DFT results

r2SCAN gives Mn2Ni5Ge [Pbam, no. 55] a bulk modulus K of 178 GPa.

r2SCAN gives the (10-11) face of beta-diniobium nitride [P-31m, no. 162] a work function Φ of 3.38 eV.